At the DFT (LDA) level, Sc2GaN3 (Immm) (on the lattice of Sc2InN3) shows a theoretical band gap of 0.75 eV.
According to DFT-r2SCAN, NbTaVC2 (R3m) has a theoretical band gap of 0.00 eV.
At the GW (G₀W₀@LDA) level, B1 LiF shows a theoretical band gap of 13.99 eV. When it is measured, the band gap is 13.6 eV (direct).
At the DFT-HSE06 level, rock-salt CaS (Fm-3m) shows a theoretical band gap of 3.36 eV. In experiments on it, the band gap is 4.43 eV (NaCl type, single crystal, 2 K, indirect, X conduction band to Γ valence band).
At the GW (G₀W₀@LDA) level, NaCl-type SrSe shows a theoretical band gap of 3.27 eV. Measurements on it find a band gap of 3.81 eV (NaCl type, single crystal, 2 K, indirect, X conduction band to Γ valence band).
At the PBE0 level, wurtzite InN (P63mc) shows a theoretical band gap of 1.42 eV. In experiments on it, the band gap is 0.68 eV (300 K, direct).
At the DFT-PBEsol level, zinc-blende AlAs (under an applied pressure of 1.5 GPa) shows a theoretical band gap of 1.30 eV. In experiments on AlAs (F-43m) at ambient pressure, the band gap is 2.17 eV (298 K).
According to DFT-PBE, ordered In0.5Sc0.5N (P3m1) (in the unit cell of InAlN2) has a theoretical band gap of 1.88 eV.